First-principles data

## HfO2: polar orthorhombic HfO2 with 1 N and 3 H added, and 1 O removed, in charge state −1, structure fcb5ae
PBEsol results
energy relative to the starting structure: -0.90 eV